First-principles data

| crystal | symmetry | theory | magnetic moment [μB/atom] |
|---|---|---|---|
| CaFe₄NaP₄ | Cmmm | r²SCAN+rVV10 | 0.0 |